{"formula": "amorphous Si28B24N54C8H10 cell representing SiBCN with 8 at.% H", "case": "reaction B-C + H2O → B-OH + H-C of one molecule with one B-C bond, at one 1.6 Å bond picked as typical, with the attacked B bonded to 2 N and 1 C, and the leaving C to 4 B at angles of 108°, 118° and 119° to the bond, with the molecule beside it, before it reacts", "xc": "r2SCAN+rVV10", "remark": "the glass is a bond-switching model", "B···C separation of the attacked centre and the leaving atom [Å]": 1.60, "B(attacked)–O(molecule) distance [Å]": 3.32, "interatomic distance between the reacting molecule's O and the migrating H [Å]": 0.97, "distance of the transferred hydrogen atom from the leaving carbon atom [Å]": 3.11}